Simulation summary

MACE-MPA-0 (machine-learned potential) gives ScCuOS (space group Pmm2) a heat of formation of -1.7 eV per atom.

DFT-PBE predicts that LaScMn2O6 (space group P-3m1) has a calculated band gap Eg of 0.0 eV.

DFT-PBEsol predicts that InAgBr2 (space group R3m) (at 4 GPa) has a calculated Eg^dir of 0.806 eV.

DFT-PBE predicts that HfSi3C2Ge2 (space group P3m1) (at 3 GPa) has a unit-cell parameter a of 3.194 Å, a unit-cell edge length c of 13.54 Å, a mass density of 5.997 g/cc, an average nearest-neighbor distance ⟨dNN⟩ of 2.111 Å, a shortest Hf–neighbor distance in the first coordination shell of 2.225 Å and a distance from hafnium to the furthest atom in its first coordination sphere of 2.225 Å.

DFT-PBEsol predicts that Nb2CN (space group Imm2) ((001) in-plane biaxial strain of +1.5%) has a calculated band gap Eg of 0.0 eV.

PBE+D3(BJ) gives CuAu-ordered InGaSb2 ((001) in-plane biaxial strain of +0.5%) a lowest ω_opt(Γ) (< 0 if imaginary) of 38.83 cm^-1.

WC predicts that TiWTe8 (space group P422) (remark: without LO-TO splitting) has a highest-frequency Γ mode without LO–TO splitting of 243 cm^-1.

In the lab, Ti (P63/mmc) shows a longitudinal speed of sound of 6130 m/s, or 6.13 km/s (293 K) and a transverse speed of sound of 3125 m/s (298 K). In the lab, Ti (hcp, P63/mmc) shows a Poisson's ratio of 0.34. In the lab, Ti (α, A3, P63/mmc) shows a Debye temperature of 415 K. revPBE gives titanium (Ti) (space group Fm-3m) a second-order elastic constant C44 of 59.67 GPa, a Hill-averaged Poisson ratio of 0.346, a longitudinal wave velocity of the polycrystalline aggregate of 5.785 km/s, a shear sound speed (polycrystalline) of 2.806 km/s and a Debye temperature ΘD from the average sound velocity of 359.7 K.

DFT-PBEsol gives hcp Ni (space group P63/mmc) (remark: without LO-TO splitting) a highest-frequency Γ mode without LO–TO splitting of 306 cm^-1.

rev-vdW-DF2 gives B2 PtAl (space group Pm-3m) a bulk elastic modulus of 192 GPa.

DFT-PBE gives GeSi2O6 (space group C2) (+2% biaxial strain in the (001) plane) a calculated Eg^dir of 4.489 eV.

DFT-PBEsol gives TiWGe (space group P-62m) (+0.5% biaxial strain in the (11-20) plane) a mean atomic volume of 16 Å3/atom.

DFT-PBE gives Ga4PAs3 (space group I-42m) a harmonic mean of the directional hole effective masses of 0.080 mₑ.

PET-OMAD-S (machine-learned potential) gives Ti6AlSiC4 (space group P-6m2) a mean atomic volume of 12 Å3/atom.

vdW-DF gives AuInSbCl (space group R3m) (at 1.5 GPa) a mean atomic volume of 29 Å3/atom.

DFT (LDA) gives B12PbSn (space group P4/mmm) (remark: doubtful) a harmonic mean of the directional hole effective masses of 0.414 mₑ.